Crystal, System, Theory, d(F–N) at the defect [Å], d(Al–F) at the defect [Å]
gallium mononitride, "aluminum–fluorine complex (Al_Ga–F_i), charge state +1, Cs symmetry", HSE06 at r2SCAN's lattice, 1.476, 1.815